DFT results

Formula	Case	Functional	Remark	O 1s core-level shift relative to O bonded to H and C in gaseous EtOH [eV]
pristine β-Ga2O3(010)	O atom (bonded to H and C, and to Ga of the surface; donating an H bond to O) of intact adsorbed EtOH, 0.73 nm⁻² coverage	PBEsol ΔSCF on r2SCAN+rVV10 geometries	not checked against measurements; the surface is metastable, as it has a lower form	-0.05